Calculated properties

| Formula | Case | Functional | Remark | ¹⁷O quadrupolar coupling constant C_Q [MHz] |
|---|---|---|---|---|
| a-InGaZnO4 at a low density of 5.24 g/cm³ | O atom (bonded to 2 In and 1 Ga at 1.84 to 2.18 Å), defect-free, melt-quenched sample 6 | LAK on r²SCAN geometries | such values missed their lab check; a learned potential made the glass | 3.12 |